First-principles data

1. Si0.5Ge0.5(100)-(2×1) surface with one Cl per dimer atom versus an amorphous SiO2 surface with 4.1 OH per nm², initial uptake of Si3H8 with no inhibitor, at 10 Pa precursor: transition-state theory on ωB97M-V//r2SCAN+rVV10 (no better than guessing on published processes) (remark: r2SCAN+rVV10 missed its lab check on sticking probabilities; first steps on ideal surfaces, not a film's selectivity; one patch of a glass that a learned potential made; the limits are for a further step that takes 1 s or no time; the slab has a lower form; this approach missed its lab check on selectivity; uptake on Cl-terminated SiGe may be too low) lower limit of [log10 R_uptake(Cl-terminated SiGe) − log10 R_uptake(SiO2)] at 400 °C -4.3, lower limit of [log10 R_uptake(Cl-terminated SiGe) − log10 R_uptake(SiO2)] at 500 °C -3.7, lower limit of [log10 R_uptake(Cl-terminated SiGe) − log10 R_uptake(SiO2)] at 600 °C -3.3, upper bound on log10 of the uptake rate ratio of Cl-terminated SiGe to SiO2 at 400 °C 0.5, upper bound on log10 of the uptake rate ratio of Cl-terminated SiGe to SiO2 at 500 °C 0.5, upper bound on log10 of the uptake rate ratio of Cl-terminated SiGe to SiO2 at 600 °C 0.4